| formula | space group | functional | incompressibility [GPa] | measured |
|---|---|---|---|---|
| Ta3B2 | P4/mbm | r2SCAN+rVV10 | 276 | - |
| NaFe4Sb12 | Im-3 | r2SCAN | 71 | bulk modulus 85 GPa (filled skutterudite, compression to 9.5 GPa) |
| orthorhombic YP5O14 | - | r2SCAN | 72 | - |
| ScHf2Ga3 | Amm2 | r2SCAN | 115 | - |
| Ag2ZnSiS4 | I-4 | r2SCAN | 68 | - |
| TaFe4Ir | F-43m | r2SCAN | 208 | - |
| Ru6Al5As | Immm | r2SCAN | 226 | - |
| AgCu6VMo5O24 | P1 | r2SCAN+U | 68 | - |
| Pd8Se | I4/mmm | r2SCAN+rVV10 | 182 | - |
| half-Heusler MnNiSb | - | r2SCAN | 111 | - |
| Pr2ThS5 | Pnma | r2SCAN | 75 | - |
| Er2Pd3Ga5 | Cmc21 | r2SCAN | 112 | - |